Relaxed structures from a DFT study of a free-standing 0.47 nm diameter [100] nanowire of OsSi (Pm-3m); 4 atoms per repeat

They can include metastable forms, forms that only their symmetry keeps from distorting, and reference structures, such as a clean host or a free molecule. Many lattices were held, and may come from another functional.

A wire (2 Os and 2 Si atoms), relaxed in PBEsol:
4
Lattice="2.9396 0 0 0 13.9 0 0 -6.95 12.0378" pbc="T F F"
Os 0.025 3.421 4.663
Si 1.495 4.806 5.965
Si 1.496 2.144 6.072
Os 0.026 3.529 7.375

A wire (2 Os and 2 Si atoms, spin-polarized), relaxed in r2SCAN:
4
Lattice="2.9396 0 0 0 13.9 0 0 -6.95 12.0378" pbc="T F F"
Os 0 3.475 4.66
Si 1.47 2.15 6.019
Si 1.47 4.8 6.019
Os 0 3.475 7.378
